r2SCAN gives rhombohedral BaB2ZrO6 [R-3] ((0001) in-plane biaxial strain of +2%) (remark: doubtful) a hole mass (harmonic mean over directions) of 2.268 m_e.
PW91 predicts that Mg3CdZn4O8 [Pm] has a hole mass (harmonic mean over directions) of 0.773 m_e.
optB88-vdW gives monoclinic BiSbTe3 [P21/m] a bulk modulus of 29 GPa.
revPBE gives orthorhombic AlAg [Cmmm] a density of states within about 0.2 eV of the Fermi level of 0.266 states/eV per atom and a mean Fermi velocity of 10.23 10⁵ m/s.